DFT results

low-density amorphous InGaZnO₄ (4.75 g/cm³), In atom (neighbours O at 2.10, 2.20, 2.21 and 2.22 Å; nearest metal Ga at 3.07 Å; 3.54 Å from the defect) with the most spin in its sphere at interstitial H (charge 0; as a hydroxyl; nearest metals Ga at 2.4 Å, Zn at 2.6 Å, In at 2.7 Å, Ga at 3.2 Å and Zn at 3.2 Å) by r²SCAN (remark: a learned potential made the glass; it may ionize in a larger cell) → net s spin on the atom (in its PAW sphere) 0.187 electrons, net p spin on the atom (in its PAW sphere) 0.089 electrons, net d spin on the atom (in its PAW sphere) -0.003 electrons